Computed values

Task: estimate the r2SCAN meta-GGA result for ScTiCu4GaAl in P4/mmm.
Answer: N(E) within ~0.4 eV of E_F 0.294 states/eV per atom

Task: estimate the BEEF-vdW result for a neutral Hf antisite on the Ge site in HfIrGe in P6₃mc (supercell size: 36 atoms).
Answer: N(E) within ~0.4 eV of E_F 0.527 states/eV per atom

Q: What does r²SCAN+D3(BJ)-ATM give for a neutral vacant C site (next to 1 Hf and 5 Ta) in HfTa₃C₄ in Cmmm (supercell size: 32 atoms)?
A: The N(E) within ~0.4 eV of E_F is 0.264 states/eV per atom.

Task: estimate the DFT (PBEsol) result for La₃NPBi in P2₁/m.
Answer: N(E) within ~0.4 eV of E_F 0.180 states/eV per atom, Voigt–Reuss–Hill shear modulus 24.34 GPa, polycrystalline Young's modulus (Hill) 59.97 GPa, Poisson's ratio ν_H in the Hill approximation 0.232, longitudinal sound velocity v_l (polycrystalline) 3.345 km/s and polycrystalline transverse sound velocity 1.976 km/s